Calculated properties

Within r2SCAN+rVV10 with HSE06 band edges, Be(0001) on LaInO<sub>3</sub>(010) (remark: the interface didn't stay intact) is found to have an n-type SBH of 1.32 eV. Within r2SCAN with HSE06 band edges, PdTe<sub>2</sub> deposited on GaSb(110) (remark: this method failed its lab check) is found to have an n-type SBH of 0.26 eV and a p-type SBH of 0.28 eV. Within r2SCAN+rVV10 with HSE06 band edges, P63/mmc CuS(0001) on R-3c AlF3(10-11) (remark: this method failed a lab check: a barrier's change between two metals on one substrate) is found to have an n-type SBH of 2.35 eV and a p-type SBH of 8.39 eV. V deposited on InGaAs<sub>2</sub>(001) was studied in r2SCAN with HSE06 band edges (remark: this method failed a lab check: a barrier's change between two contacts on one III–V crystal; this method failed a lab check: a barrier's change between two nitrides or other such compounds on Si or Ge), where its n-type SBH equals 0.03 eV.